| Compound | Symmetry | Functional | Result |
|---|---|---|---|
| Br5 Ge2 Rb1 | Cmcm | r2SCAN+rVV10 shifted to the HSE06 gap | theoretical onset above band gap 0.05 eV; onset of direct absorption at 10 per μm 2.29 eV; direct absorption at 589 nm 0.00 per μm; efficiency of an ideal solar cell 0.5 μm thick by direct absorption 17.5 % |
| S6 Ta3 V1 | P6₃22 | DFT-r2SCAN | electrons per atom (filled shells, Ta 5d) 4.0; electrons per atom (filled shells, V 3d) 3.8; band centre from the Fermi level (filled shells, V 3d) -2.49 eV; electrons per atom (filled shells, S 3p) 4.5; band centre from the Fermi level (filled shells, S 3p) -4.67 eV |
| K2 S2 Se1 Th1 | C2/m | r2SCAN+rVV10 | mean electron effective mass 0.93 m_e |
| Ba8 Bi5 Br1 | I4̄ | r2SCAN+rVV10 | energy above hull 5 meV/atom; cohesive energy 3.66 eV/atom; density 6.27 g/cm³; formation energy with spin-orbit coupling -1.355 eV/atom |